Computed values

Compound	Symmetry	Case	Method	Remark	Result
NbTaN2	P-3m1	-	DFT (r2SCAN)	-	average DOS within approximately ±0.2 eV of the Fermi level 0.246 states/eV per atom; Fermi velocity averaged over the Fermi surface 4.823 10⁵ m/s
Al-Co compound Al$_{2}$Co	P-3m1	-	DFT-PBEsol	without LO-TO splitting	highest optical phonon frequency at Γ 391 cm⁻¹
TlBiSe2	R-3m	-	DFT-PBEsol	-	calculated electronic band gap 0.0 eV
ordered Ge$_{2.5}$Si$_{0.5}$N$_{4}$	I-4	(001) biaxial strain, ε = +1%	LAK	-	calculated E$_{g}$ (direct) 3.196 eV
CdI2-type platinum diselenide	-	(0001) biaxial strain, ε = +2.4%	DFT (LDA)	without LO-TO splitting	highest optical phonon frequency at Γ 213 cm⁻¹
ordered Sc$_{0.5}$Al$_{0.5}$N	R-3m	-	DFT-PBE	-	static relative permittivity 34
LiCuCl$_{2}$ (lithium copper chloride)	R-3m	under 9 GPa	r²SCAN+D4	-	calculated electronic band gap 3.2 eV
HfCo$_{6}$Ge$_{3}$Si$_{3}$	P-6m2	-	MACE-MPA-0 (machine-learned potential)	-	lowest q = 0 optical phonon frequency ν$_{opt}$ (minus sign if imaginary) -93.02 cm⁻¹